Simulation summary

Task: estimate the PET-MAD-S 1.6 (machine-learned potential) result for Pt2Al [Pnma, orthorhombic] ((010) plane strained biaxially by +2.4%, remaining dimensions unchanged).
Answer: strain energy E_s 18.59 meV/atom and average in-plane stress (tensile positive) 8.113 GPa

Q: What does MACE-MPA-0 (machine-learned potential) give for B8 aluminium arsenide (uniaxially strained by +2% along [0001], zero transverse strain)?
A: The strain energy E_s is 3.350 meV/atom and the uniaxial tensile stress (negative in compression) is 2.854 GPa.

Q: What does SevenNet-l3i5 (machine-learned potential) give for TiW2AlC2 [P63/mmc, hexagonal] ((0001)-plane biaxial strain: -1.5%)?
A: The strain energy E_s is 5.336 meV/atom and the average in-plane stress (tensile positive) is -4.590 GPa.

Task: estimate the PET-OMAD-S (machine-learned potential) result for chalcopyrite silver selenogallate [I-42d, tetragonal] (strained +2.25% in shear between [110] and [001]).
Answer: strain energy E_s 0.832 meV/atom and shear stress τ 0.471 GPa

Q: What does MACE-MPA-0 (machine-learned potential) give for Ti3IrCo2 [P-3m1] (+2% uniaxial strain along [1-100])?
A: The strain energy E_s is 1.981 meV/atom and the uniaxial tensile stress (negative in compression) is 2.241 GPa.

Q: What does PBEsol give for Y2C3N6 [C2/m, monoclinic] ((001)-plane biaxial strain: +2.4%)?
A: The strain energy E_s is 6.812 meV/atom and the average in-plane stress (tensile positive) is 3.704 GPa.

Q: What does PET-OMat-S (machine-learned potential) give for ZnBi2 [P-3m1] (+1.8% shear strain between [1-100] and [0001]) (remark: doubtful: it relaxed to a cell whose proportions differ from the given one's by over 8%)?
A: The strain energy E_s is -0.419 meV/atom and the shear stress τ is -0.078 GPa.

Q: What does MACE-MPA-0 (machine-learned potential) give for C15 ZrCo2 [Fd-3m, cubic] ((001)-plane biaxial strain: +0.5%)?
A: The strain energy E_s is 0.366 meV/atom and the average in-plane stress (tensile positive) is 0.833 GPa.

Task: estimate the MACE-MPA-0 (machine-learned potential) result for hexagonal perovskite barium nickel trioxide ((0001)-plane biaxial strain: -2%).
Answer: strain energy E_s 8.016 meV/atom and average in-plane stress (tensile positive) -4.968 GPa

Q: What does PET-MAD-S 1.6 (machine-learned potential) give for Hf5TaAg2 [P-4m2, tetragonal] (uniaxially strained by +2.4% along [001], zero transverse strain)?
A: The strain energy E_s is 8.000 meV/atom and the uniaxial tensile stress (negative in compression) is 5.292 GPa.

Q: What does GFN1-xTB (tight binding) give for cubic boron nitride ((111)-plane biaxial strain: -2%)?
A: The strain energy E_s is 16.19 meV/atom and the average in-plane stress (tensile positive) is -22.95 GPa.

Task: estimate the CHGNet 0.3.0 (machine-learned potential) result for CrWN2 [Cm, monoclinic] ((001)-plane biaxial strain: -1.5%).
Answer: strain energy E_s 2.527 meV/atom and average in-plane stress (tensile positive) -3.073 GPa

Task: estimate the non-SCC DFTB (tight binding) result for β-quartz silicon(IV) oxide (under uniaxial strain of -1.2% in the [0001] direction).
Answer: strain energy E_s 0.557 meV/atom and uniaxial tensile stress (negative in compression) -1.128 GPa

Task: estimate the EAM (force field) result for TaMo7 [P4/mmm, tetragonal] (under uniaxial strain of -2.4% in the [110] direction).
Answer: strain energy E_s 9.635 meV/atom and uniaxial tensile stress (negative in compression) -8.043 GPa

Task: estimate the PET-MAD-S 1.6+D3(BJ) (machine-learned potential) result for dithallium oxide [R-3m, rhombohedral] (under uniaxial strain of +0.75% in the [11-20] direction).
Answer: strain energy E_s 0.206 meV/atom and uniaxial tensile stress (negative in compression) 0.356 GPa

Task: estimate the PET-MAD-S 1.6 (machine-learned potential) result for VMo2NbO8 [P2/m, monoclinic] ((100)-plane biaxial strain: +0.5%).
Answer: strain energy E_s 0.416 meV/atom and average in-plane stress (tensile positive) 1.237 GPa

Q: What does PET-MAD-S 1.6 (machine-learned potential) give for NbSi2O6 [P-31m, trigonal] (under uniaxial strain of +1.5% in the [0001] direction)?
A: The strain energy E_s is 2.013 meV/atom and the uniaxial tensile stress (negative in compression) is 4.647 GPa.

Q: What does PET-OMat-S (machine-learned potential) give for Ca2Cd3Cu2 [C2/m, monoclinic] ((001)-plane biaxial strain: -1.6%)?
A: The strain energy E_s is 2.453 meV/atom and the average in-plane stress (tensile positive) is -1.122 GPa.

Q: What does PBEsol give for AgAlO2 [P63/mmc] (+4.5% shear strain between [0001] and [11-20])?
A: The strain energy E_s is 1.384 meV/atom and the shear stress τ is 0.916 GPa.

Task: estimate the EAM (force field) result for TaCo2Al [Fm-3m] (-1% biaxial strain in the (110) plane).
Answer: strain energy E_s 1.701 meV/atom and average in-plane stress (tensile positive) -2.056 GPa

Q: What does r2SCAN give for BaSrZr2As4O16 [C2/m] (+3.6% shear strain between [010] and [001])?
A: The strain energy E_s is 1.882 meV/atom and the shear stress τ is 1.072 GPa.

Q: What does PET-MAD-S 1.6 (machine-learned potential) give for Sc6AsN5 [P31m, trigonal] ((0001) plane strained biaxially by +1%, remaining dimensions unchanged)?
A: The strain energy E_s is 2.783 meV/atom and the average in-plane stress (tensile positive) is 2.753 GPa.

Q: What does rev-vdW-DF2 give for elemental nitrogen [P-1, triclinic] (under uniaxial strain of +0.75% in the [010] direction)?
A: The strain energy E_s is -0.047 meV/atom and the uniaxial tensile stress (negative in compression) is 0.022 GPa.

Task: estimate the PET-MAD-S 1.6 (machine-learned potential) result for Zn2InSb2 [I4/mmm, tetragonal] ((110)-plane biaxial strain: +1.2%).
Answer: strain energy E_s 0.479 meV/atom and average in-plane stress (tensile positive) 0.278 GPa